Calculated properties

normal spinel Mg₂O₄Ti by DFT-r2SCAN => density ρ 3.62 g cm⁻³, formation energy with respect to competing phases 0 meV per atom, cohesive energy 5.95 eV/atom [expt.: density = 3.53 g/cm³ (298 K)]
Zr3CdB4 (P-6m2) by DFT-r2SCAN => density ρ 6.67 g cm⁻³, formation energy with respect to competing phases 26 meV per atom, cohesive energy 6.17 eV/atom, D(EF) 0.37 per eV per atom
Cl₃F₆Nb₃Sr (C2/m) by DFT-r2SCAN => density ρ 3.94 g cm⁻³, formation energy with respect to competing phases 34 meV per atom, cohesive energy 5.09 eV/atom
BeN₂Si (Pna2₁) by DFT-r2SCAN => density ρ 3.19 g cm⁻³, formation energy with respect to competing phases 26 meV per atom, cohesive energy 5.88 eV/atom [expt.: BeN2Si (wurtzite, P63mc): density = 3.24 g/cm³ (calculated from lattice parameters, X-ray)]
zirconium zinc antimonide (Zr₅ZnSb₃) (P6₃/mcm) by DFT-r2SCAN => density ρ 7.80 g cm⁻³, formation energy with respect to competing phases -65 meV per atom, cohesive energy 4.99 eV/atom, D(EF) 0.42 per eV per atom
thallium copper vanadium selenide (Tl₂CuVSe₄) (Fddd) by r2SCAN+rVV10 => density ρ 6.59 g cm⁻³, formation energy with respect to competing phases 29 meV per atom, cohesive energy 3.65 eV/atom
Ca3MgSnTe5 (P63mc) by r2SCAN+rVV10 => density ρ 4.85 g cm⁻³, cohesive energy 3.83 eV/atom
AgNa₃S₆Se₂Y₄ (R3̄m) by DFT-r2SCAN => density ρ 3.97 g cm⁻³, formation energy with respect to competing phases 30 meV per atom, cohesive energy 4.78 eV/atom
AgBe4Au7O16 (C2/m) by r2SCAN+rVV10 => density ρ 8.77 g cm⁻³, formation energy with respect to competing phases 22 meV per atom, cohesive energy 4.23 eV/atom
Zr4As5 (P63/mmc) by DFT-r2SCAN => density ρ 6.25 g cm⁻³, cohesive energy 5.21 eV/atom, D(EF) 0.402 per eV per atom
rubidium indium telluride (RbInTe₂) (I4/mcm) by r2SCAN+rVV10 => density ρ 5.27 g cm⁻³, formation energy with respect to competing phases -83 meV per atom, cohesive energy 3.02 eV/atom
potassium oxide (K₂O₂) (Cmce) by DFT-r2SCAN => density ρ 2.44 g cm⁻³, formation energy with respect to competing phases -92 meV per atom, cohesive energy 3.02 eV/atom [expt.: density = 2.4 g/cm³]
AlBr₂I₂Na₂Pd₅ (I4/mmm) by DFT-r2SCAN => density ρ 5.95 g cm⁻³, formation energy with respect to competing phases 28 meV per atom, cohesive energy 3.49 eV/atom, D(EF) 0.14 per eV per atom
Ti-Ta-Ru-Al compound TiTa₂Ru₈Al₇ (Cmmm) by DFT-r2SCAN => density ρ 9.18 g cm⁻³, formation energy with respect to competing phases -8 meV per atom, D(EF) 0.23 per eV per atom
Pa3Si (Pm-3m) by DFT-PBEsol => density ρ 14.18 g cm⁻³, formation energy with respect to competing phases -2 meV per atom, D(EF) 2.22 per eV per atom
K7CuTa8O24 (P4mm) by DFT-r2SCAN => density ρ 7.09 g cm⁻³, formation energy with respect to competing phases 38 meV per atom, cohesive energy 6.36 eV/atom
AsBiIn₂S₂ (P3m1) by rev-vdW-DF2 => density ρ 5.69 g cm⁻³, formation energy with respect to competing phases 52 meV per atom
Ba-Ir-Sn compound BaIrSn₂ (Cmcm) by rev-vdW-DF2 => density ρ 8.91 g cm⁻³, formation energy with respect to competing phases -22 meV per atom, D(EF) 0.49 per eV per atom
Ca7SnNb8F48 (Cm) by r2SCANh => density ρ 2.87 g cm⁻³, formation energy with respect to competing phases 28 meV per atom
Ca₂SeTe (P6₃/mmc) by r2SCAN+rVV10 => density ρ 4.12 g cm⁻³, cohesive energy 4.51 eV/atom
P₂TeTh₂ (Pnma) by DFT-r2SCAN => density ρ 8.06 g cm⁻³, cohesive energy 5.69 eV/atom, D(EF) 0.042 per eV per atom
strontium iridium oxide (Sr₂IrO₄) (P6̄2m) by DFT-r2SCAN => density ρ 7.55 g cm⁻³, formation energy with respect to competing phases 75 meV per atom, cohesive energy 5.28 eV/atom
calcium silver tungsten oxide (Ca₇AgW₈O₃₂) (P4̄) by r2SCAN+U+rVV10 => density ρ 6.45 g cm⁻³, formation energy with respect to competing phases 22 meV per atom
Cu12AsSe3S2 (P-1) by DFT-PBEsol => density ρ 6.86 g cm⁻³, formation energy with respect to competing phases 44 meV per atom, D(EF) 0.34 per eV per atom